Computed values

With r²SCAN, we obtain for a neutral Cu vacancy (site 2 of 5) in NiCu7 (space group P2/m) (32-atom cell, Ni-rich) a defect formation energy of 1.23 eV.
With PBEsol, we obtain for Br_{O} (site 4 of 5) in monoclinic La2SiO5 (1 in 40) a total spin moment m_s of the cell of 1 μ_B and a highest spin magnetic moment among all atomic sites of 0.152 μ_B.